First-principles data

| Compound | Case | Functional | E_a,rev (from separately adsorbed products) [eV] |
|---|---|---|---|
| elementary step *CH₃CH₂OH → *CH₂CH₂OH + *H on Ru(0001) in the presence of 1.9 adsorbed MeCp per nm² | slab cell with a surface area of 1.59 nm² | RPBE//rev-vdW-DF2 | 1.04 |